Simulation summary

BiIn4P2Sb (Pmm2) by AM05 → formation energy -0.1 eV per atom
AuCu7 (Fm-3m) by r2SCAN meta-GGA → formation energy 0.0 eV per atom
RhTa (P4/mmm) by RPA@r²SCAN (remark: doubtful: it includes the strain energy of another functional's geometry) → formation energy -0.5 eV per atom
Lu3MgRh3Zn2 (Amm2) by WC (remark: doubtful: it includes the strain energy of another functional's geometry) → formation energy -0.7 eV per atom
Pb8S5SeTe2 (P2/m) by DFT (PBEsol) → formation energy -0.5 eV per atom
Co2Ni2SiSn (Pmc21) by PET-OMat-S (machine-learned potential) → formation energy -0.2 eV per atom
Ag3Hf5 (P4/mmm) by PET-OMat-S (machine-learned potential) → formation energy -0.1 eV per atom
Ge2Si2U3 (I4/mmm) by r2SCAN meta-GGA (remark: doubtful: it includes the strain energy of another functional's geometry) → formation energy -0.2 eV per atom
BiK2Li (Cmcm) by DFT (PBEsol) → formation energy -0.4 eV per atom
MgSSeZn (P63mc) by HSE06 hybrid DFT → formation energy -1.2 eV per atom
wurtzite HgS by r²SCAN+D3(BJ) → formation energy -0.2 eV per atom; vs experiment: HgS (P3121): formation enthalpy -58.2 kJ/mol, or -0.302 eV/atom (298 K, red form)
CaAuF5 (P-1) by HSE06 hybrid DFT → formation energy -2.4 eV per atom
Ge2O4Sn (C2/m) by r2SCAN meta-GGA → formation energy -1.5 eV per atom
K2NaLaF6 (P4/mbm) by DFT (PBEsol) → formation energy -3.2 eV per atom
Cs2N4TiW (I-4) by WC → formation energy -1.2 eV per atom
Cu12Mg3W (P4/mmm) by SevenNet-l3i5 (machine-learned potential) → formation energy 0.1 eV per atom